Computed values

r²SCAN+rVV10 predicts that an Al atom (in C3H7AlO; bonded to O, and to 3 O of the surface) of the adsorbed product of the step O-H* + O-AlMe(OiPr)* → (O)2Al(OiPr)* + CH4 (earlier: AlMe2(OiPr) monomer binds at O-H and loses Me as CH4) on hydroxylated monoclinic HfO2(-111), with 2.3 terminal OH and 2.3 bridging OH per nm² (coverage 0.76 per nm²) (remark: the product may have lower forms) has a d(Al–O) of 1.76 Å, a d_min(Al_ads–O_surf) of 1.69 Å, a maximum bond length r_max(Al–O_surf) of 1.90 Å and a perpendicular height above the outermost heavy atom of the adsorbate-free substrate of 0.0 Å.
r²SCAN gives Al incorporated on the Sc sublattice paired with F incorporated on the O sublattice in cubic scandia (Ia-3) (q = +1, point group C1) a shortest Al–O bond length at the defect of 1.857 Å, a mean separation of the defect's fluorine atom from 2 neighbouring scandium atoms of 2.206 Å and a total spin magnetic moment of 0 μ_B.